Simulation summary

r2SCAN gives CsHo2Te3 (P63/mmc) a formation enthalpy of -1.59 eV atom⁻¹.
r2SCAN predicts that TaBeB (P63/mmc) has a formation enthalpy of -0.71 eV atom⁻¹.
r2SCAN gives Ti2Be3Si (P63/mmc, no. 194) a formation enthalpy of -0.44 eV atom⁻¹.
r2SCAN predicts that ScTa3C4 (Pm-3m, no. 221) has a formation enthalpy of -0.78 eV atom⁻¹.
r2SCAN+rVV10 gives InAl2Sb3 (P3m1, no. 156) a formation enthalpy of -0.21 eV atom⁻¹.
r2SCAN gives CaRe2N4 (Pnnm, no. 58) a formation enthalpy of -0.64 eV atom⁻¹.
r2SCAN+rVV10 gives TbCuTe2 (P3m1, no. 156) a formation enthalpy of -1.05 eV atom⁻¹.
r2SCAN predicts that Sc2Pt6Ga15 (Cmcm, no. 63) (spin-unpolarized) has a formation enthalpy of -0.69 eV atom⁻¹.
r2SCAN+rVV10 predicts that AgAlSe2 (P213, no. 198) has a formation enthalpy of -0.66 eV atom⁻¹.
r2SCAN gives HfTi2B2C2 (R-3m, no. 166) a formation enthalpy of -1.01 eV atom⁻¹.
r2SCAN predicts that Li4PdH4 (I4/m) has a formation enthalpy of -0.39 eV atom⁻¹.
r2SCAN+rVV10 gives PbSiAsO6 (P312, no. 149) a formation enthalpy of -1.88 eV atom⁻¹.
r2SCAN+rVV10 predicts that Y2ZnS4 (Fd-3m) has a formation enthalpy of -1.95 eV atom⁻¹.
r2SCAN gives Sc4SbTeBr4 (P2/m, no. 10) a formation enthalpy of -1.53 eV atom⁻¹.
r2SCAN+rVV10 predicts that Cs5SnSbP2 (Pnma) has a formation enthalpy of -0.55 eV atom⁻¹.
r2SCAN predicts that Sr2C12HF (P-6m2) has a formation enthalpy of -0.49 eV atom⁻¹.
r2SCAN gives Ta8WRe3Au12 (P4mm, no. 99) a formation enthalpy of -0.13 eV atom⁻¹.
r2SCAN gives Nb3SiO6F6 (Im-3m, no. 229) a formation enthalpy of -2.96 eV atom⁻¹.
r2SCAN gives Bi2Ti2O7 (Cc, no. 9) a formation enthalpy of -2.42 eV atom⁻¹.
r2SCAN predicts that Sm2RhAg (Fm-3m, no. 225) has a formation enthalpy of -0.53 eV atom⁻¹.
r2SCAN predicts that Na2PtH4 (I4/mmm, no. 139) has a formation enthalpy of -0.46 eV atom⁻¹.
r2SCAN gives BiScS3 (P21/m, no. 11) a formation enthalpy of -1.26 eV atom⁻¹.
r2SCAN predicts that Sc4ZrP5 (Immm, no. 71) has a formation enthalpy of -1.68 eV atom⁻¹.
r2SCAN+rVV10 predicts that Al2Si4O10(O2) (P-1, no. 2) has a formation enthalpy of -2.90 eV atom⁻¹.